Calculated properties

monoclinic SnSiGeN₄ [Pm] | r²SCAN+SOC | average volume per atom 13 A^3/atom
cubic tungsten [Im-3m], (111) surface plane, thickness t = 4.6 Å | revPBE (remark: doubtful: it includes the strain energy of another functional's geometry) | specific surface energy 3.4 J/m2; vs experiment: W (Im-3m): mean surface energy = 2.9 J/m² (crystal-vapor)
Sn2GeSiO8 [Cmmm], Bi substituting for Sn, 1 in 4 | RPBE (remark: doubtful) | total magnetization of the cell 0.120 μ_B | maximum atom-resolved spin moment 0.026 μ_B
rhombohedral Cu₄SnAs₁₀ [R3m], Hg incorporated on the Cu sublattice (Hg_Cu) (4-fold site), substituted fraction x = 1/8 | WC (remark: doubtful: it includes the strain energy of another functional's geometry) | energy of substitution 1.0 eV
YLuCl₆, S incorporated on the Cl sublattice (S_Cl) in a sheet, substituted fraction x = 1/24 | PBEsol | electron affinity χ 6.6 eV
PtGe2 [Pnnm], (001) surface, 7.3 Å film | PBEsol | workfunction 4.7 eV
B2 PtAl [Pm-3m] | PBE | average volume per atom 15 A^3/atom
monoclinic HfZr₃Sn₄S₁₆ [P2/m] | PW91 (remark: doubtful: it includes the strain energy of another functional's geometry) | excess enthalpy over a mechanical mixture of Imma ZrSnS₄ and Imma HfSnS₄ -0.016 meV per atom